Computed values

CsIBr6 (P-1, no. 2) | DFT-PBEsol | formation enthalpy -0.74 eV atom⁻¹
rubidium scandium telluride (RbScTe2) (P63/mmc, no. 194) | rev-vdW-DF2 | mh* (harmonic average over directions) 0.332 m0
Mn-Pt-Ni compound Mn2Pt3Ni3 (Cm, no. 8) | PET-OMat-S (machine-learned potential) (remark: not the ground state) | lowest optical-branch frequency at the BZ center (negative for an imaginary mode) 49.99 cm⁻¹
Co-Ni-Ag-Al compound CoNi2Ag3Al6 (Pm, no. 6) | DFT-PBEsol | net spin moment 0.02 μB/atom
Sr-Ga-Bi compound Sr2Ga2Bi (Cmmm, no. 65), (001) plane strained biaxially by +3% | DFT-HSE06 | electronic DOS in a window of about ±0.2 eV centered on the Fermi energy 0.426 states/eV per atom | energy relative to the unstrained structure 9.683 meV/atom | mean biaxial stress (tension positive) 1.456 GPa
RbKMoCl4Br2 (C2, no. 5), uniaxial strain ∥ [001]: -2.4% | DFT-r2SCAN | volume per atom 29.3 Å^3/atom
W3VCrN5 (R3m), on the lattice of Nb3VCrN5 | DFT-r2SCAN | electronic DOS in a window of about ±0.2 eV centered on the Fermi energy 0.510 states/eV per atom
indium molybdenum tungsten selenide (InMoW2Se3) (P21/m, no. 11) | SevenNet-0 (machine-learned potential) | volume per atom 22.4 Å^3/atom